## amorphous In-Ga mixed oxide with a molar In-to-Ga ratio of 2:1, In atom (neighbours O at 2.06, 2.11, 2.17, 2.18, 2.36 and 2.39 Å; nearest metal Ga at 3.16 Å; 2.43 Å from the defect) at interstitial H (charge +1; as a hydroxyl; nearest metals In at 2.4 Å, In at 2.4 Å, In at 3.0 Å, Ga at 3.1 Å and Ga at 3.1 Å)
HSE06 ΔSCF on r2SCAN geometries results
remark: not checked against measurements; a learned potential made the glass; without the cell's charged background, about 0.2 eV higher per unit of positive charge
XPS chemical shift ΔE_b of the In 3d level relative to its mean in the defect-free film: -0.22 eV

## amorphous In-Ga-Zn-O (In:Ga:Zn = 2:1:1), In atom (with a share of the trapped electrons; neighbours O at 2.19, 2.25, 2.25, 2.31 and 2.32 Å; nearest metal In at 2.85 Å; 3.73 Å from the defect) at an O vacancy holding one H (charge -1; as H on metal; the missing O was bonded to 1 In and 2 Ga; nearest metals Ga at 1.9 Å, Ga at 2.0 Å, In at 2.3 Å, In at 3.0 Å and Zn at 3.5 Å)
LAK ΔSCF on r2SCAN geometries results
remark: not checked against measurements; a learned potential made the glass; it may ionize in a larger cell; metals trap two of the electrons, and in HSE06 such forms are almost never as stable as charge +1; without the cell's charged background, about 0.2 eV higher per unit of positive charge
XPS chemical shift ΔE_b of the In 3d level relative to its mean in the defect-free film: -0.45 eV

## amorphous In-Zn mixed oxide with a molar In-to-Zn ratio of 5:1, In atom (with a share of the trapped electrons; neighbours O at 2.13, 2.14 and 2.15 Å; nearest metal Zn at 2.65 Å; 4.02 Å from the defect) at interstitial H (charge -1; as a hydroxyl; nearest metals In at 2.5 Å, In at 2.6 Å, In at 2.6 Å, In at 2.8 Å and In at 2.9 Å)
r2SCAN ΔSCF results
remark: not checked against measurements; a learned potential made the glass; it may ionize in a larger cell; metals trap two of the electrons, and in HSE06 such forms are almost never as stable as charge +1; without the cell's charged background, about 0.2 eV higher per unit of positive charge
XPS chemical shift ΔE_b of the In 3d level relative to its mean in the defect-free film: -0.72 eV

## amorphous In-Ga-Zn-O (In:Ga:Zn = 5:1:3), In atom (with a share of the trapped electrons; neighbours O at 2.17, 2.20, 2.34, 2.41 and 2.56 Å; nearest metal In at 3.03 Å; 1.94 Å from the defect) at an O vacancy (charge 0; the missing O was bonded to 2 In, 1 Ga and 1 Zn; nearest metals In at 1.7 Å, In at 1.9 Å, Zn at 2.6 Å, Ga at 3.2 Å and Ga at 3.3 Å)
HSE06 ΔSCF on r2SCAN geometries results
remark: not checked against measurements; a learned potential made the glass
XPS chemical shift ΔE_b of the In 3d level relative to its mean in the defect-free film: -0.09 eV